* Ga27As26S (F-43m): r²SCANh density 5.22 g/cm³
* K1 O2 Tl1 (R-3m, No. 166): r²SCAN density 7.28 g/cm³, energy above competing phases -131 meV/atom, cohesive energy 3.34 eV/atom
* Au1 Sc2 (Pnma, No. 62): LDA density 7.96 g/cm³, states at Fermi level 0.87 per eV per atom